First-principles data

Q: What does MACE-MPA-0 (machine-learned potential) give for Lu2TaNbO8 (P2)?
A: The transverse speed of sound in a polycrystal is 2.505 km/s and the elastic Debye temperature is 362.5 K.

Q: What does GGA-PBEsol give for Ba2AuCu (Amm2)?
A: The transverse speed of sound in a polycrystal is 1.335 km/s and the elastic Debye temperature is 140.7 K.

Q: What does EAM (force field) give for Fe8Pt6CoPd (P-1)?
A: The transverse speed of sound in a polycrystal is 1.900 km/s and the elastic Debye temperature is 274.0 K.

Task: estimate the PET-OMat-S (machine-learned potential) result for ZnCd3Hg2S6 (P1).
Answer: transverse speed of sound in a polycrystal 1.849 km/s and elastic Debye temperature 210.6 K

Q: What does PET-OMat-S (machine-learned potential) give for Mn2Pd3AgAu5 (Cm)?
A: The transverse speed of sound in a polycrystal is 1.700 km/s and the elastic Debye temperature is 223.6 K.

Q: What does GGA-PBEsol give for CoPtCuAl5 (P4mm)?
A: The transverse speed of sound in a polycrystal is 2.620 km/s and the elastic Debye temperature is 365.7 K.

Task: estimate the PET-OMat-S (machine-learned potential) result for Hf6InGaN (F-43m).
Answer: transverse speed of sound in a polycrystal 1.825 km/s and elastic Debye temperature 228.8 K

Q: What does SevenNet-l3i5 (machine-learned potential) give for ZnCd3Ga2N2O4 (P1)?
A: The transverse speed of sound in a polycrystal is 2.517 km/s and the elastic Debye temperature is 347.9 K.